Computed values

Q: What does RPBE//rev-vdW-DF2 give for O(ads) on Ru(0001) precovered with C5H5 at 1.9 groups/nm² (supercell area of 1.59 nm²) (remark: the same calculation in rev-vdW-DF2 missed its lab check on clean surfaces; the clean surface's cell may differ in width)?
A: The coverage-induced change in adsorption energy from the clean surface (positive if weaker) is 0.12 eV.

Task: estimate the optB88-vdW//rev-vdW-DF2 result for MoO2Cl2 on the (321) surface of molybdenum precovered with 7.2 CH3 species per nm² (supercell area of 1.11 nm²) (remark: the same calculation in rev-vdW-DF2 missed its lab check on clean surfaces; the layer rearranges into a higher form than its reference, and a lower one may exist; an adsorbed state may be short-lived; it may split as it lands; the search may have missed a lower arrangement of the layer).
Answer: coverage-induced change in adsorption energy from the clean surface (positive if weaker) 2.37 eV